DFT results

NiCoMn2 (I-4m2, No. 119), (100) facet, 7.0 Å thick layer | PBEsol+DMFT | largest screened d-shell local moment in the paramagnetic phase: 3.658 μB | max. d-shell μ_inst: 3.785 μB